Calculated properties

ωB97X-D3(BJ) predicts that gaseous Co(O)H2⁻ (triplet, anion of: dihydridooxocobalt) (remark: a ground state's spin is unsure) has a lowest Hirshfeld spin population on one H atom of -0.06 and a highest Hirshfeld spin population on one H atom of 0.01.
ωB97X-D3(BJ) predicts that gaseous MoH2F3⁻ (triplet, anion of: trifluorodihydridomolybdenum) has a lowest Hirshfeld spin population on one H atom of 0.02, a highest Hirshfeld spin population on one H atom of 0.03, a lowest Hirshfeld spin population on one F atom of 0.05 and a highest Hirshfeld spin population on one F atom of 0.07.